DFT results

tetragonal CuTaN2 in #141 / DFT-r2SCAN / computed lowest direct band-gap energy E_dir 1.057 eV
Rb3AsO4 in P63 / DFT-PBEsol / modulus of rigidity (Hill average) 3.56 GPa / Hill Young's modulus EH 9.48 GPa / elastic tensor component C11 11.10 GPa / elastic tensor component C12 7.24 GPa / elastic tensor component C13 8.84 GPa
trigonal Li2ZrF6 in #162 / M05-2X / computed lowest direct band-gap energy E_dir 13.27 eV
PoGa2Se4 in I4/m / r2SCAN+D3(BJ) / atomic volume 26.5 A^3/atom
triclinic AgSO4 in #2, (010) plane strained biaxially by -3% / DFT-PBEsol / average DOS within approximately ±0.4 eV of the Fermi level 0.317 states/eV per atom / strain energy 3.105 meV atom⁻¹ / mean in-plane stress (negative in compression) -1.266 GPa
tetragonal SrMg2Sb2 in #139, constrained to the SrMg2Bi2 lattice / DFT-r2SCAN / lowest photon energy hν with α ≥ 10 μm⁻¹ 2.027 eV / reflectance (589 nm) 42.42 % / refractive index at 589 nm 4.627 / imaginary part of the refractive index at 589 nm 0.692 / refractive index at 193 nm 0.748 / imaginary part of the refractive index at 193 nm 2.038
orthorhombic MgNiO2 in #47, under uniaxial strain of -3% in the [001] direction / DFT-HSE06 / computed energy band gap 4.66 eV
monoclinic ordered BeZnTe0.5Se1.5 in #6, (100) plane strained biaxially by +1% / DFT-HSE06 / atomic volume 21.6 A^3/atom
monoclinic AgHgPSe4 in #7 / DFT-PBEsol / formation energy per atom -0.13 eV atom⁻¹
CoSn2 in I4/mcm, -1.5% uniaxial strain along [110] / CHGNet 0.3.0 (machine-learned potential) / strain energy 0.296 meV atom⁻¹ / uniaxial normal stress (compression negative) -0.328 GPa
SrZnSb in C2/m / DFT-r2SCAN / lowest zone-centre optic mode frequency (negative when imaginary) 72.98 1/cm
Co2FePb in Fm-3m / DFT-PBEsol / net magnetic moment μ 1.41 μB per atom
orthorhombic ordered Mg0.2Zn0.8S0.6Te0.4 in #44, under uniaxial strain of -2% in the [100] direction / DFT-r2SCAN (remark: without LO-TO splitting) / highest optical phonon frequency at Γ 359 1/cm
antimonselite (Sb2Se3), (100) plane strained biaxially by -3% / DFT (LDA) / lowest zone-centre optic mode frequency (negative when imaginary) 10.41 1/cm
HgZn7S6Te2 in P3m1, +3% biaxial strain in the (0001) plane / PET-OMat-S+D3(BJ) (machine-learned potential) / strain energy 13.79 meV atom⁻¹ / mean in-plane stress (negative in compression) 3.168 GPa
orthorhombic ordered Ta0.4Nb0.6 in #69 / DFT-PBEsol / lowest zone-centre optic mode frequency (negative when imaginary) 53.87 1/cm